DFT results

At the r²SCAN level, the 193Ir Mössbauer spectrum of Ta2Ir2GaSb in #122 shows an Ir isomer shift δ (vs. Ir metal) of 1.32 mm/s. At the r²SCAN level, the 193Ir Mössbauer spectrum of BaIr3Ga2 in #191 shows an Ir isomer shift δ (vs. Ir metal) of -0.26 mm/s. At the r²SCAN level, the 193Ir Mössbauer spectrum of Cr2Ir in #227 shows an Ir isomer shift δ (vs. Ir metal) of 0.35 mm/s and a QS(Ir) of 0.00 mm/s. At the r²SCAN+rVV10 level, the 193Ir Mössbauer spectrum of Pt2IrSe6 in C2/m shows an Ir isomer shift δ (vs. Ir metal) of -0.44 mm/s. At the r²SCAN level, the 193Ir Mössbauer spectrum of YRuIrP2 in I-4m2 shows an Ir isomer shift δ (vs. Ir metal) of -0.68 mm/s. According to r²SCAN, the 193Ir Mössbauer spectrum of SrIrIn2Ga2 in #51 has an Ir isomer shift δ (vs. Ir metal) of -0.18 mm/s. At the r²SCAN level, the 193Ir Mössbauer spectrum of KFeIrP2 in #119 shows an Ir isomer shift δ (vs. Ir metal) of 0.31 mm/s. According to r²SCAN, the 193Ir Mössbauer spectrum of VCrNiIr in Pmmm has an Ir isomer shift δ (vs. Ir metal) of 1.73 mm/s. At the r²SCAN level, the 193Ir Mössbauer spectrum of CaIrPd in #74 shows an Ir isomer shift δ (vs. Ir metal) of 1.39 mm/s. At the r²SCAN level, the 193Ir Mössbauer spectrum of CoIr2Ga3 in #123 shows an Ir isomer shift δ (vs. Ir metal) of -1.07 mm/s. At the r²SCAN level, the 193Ir Mössbauer spectrum of Ca3Ir2C in #15 shows an Ir isomer shift δ (vs. Ir metal) of 2.07 mm/s. At the r²SCAN level, the 193Ir Mössbauer spectrum of MgIr2Al2 in #127 shows an Ir isomer shift δ (vs. Ir metal) of 0.26 mm/s.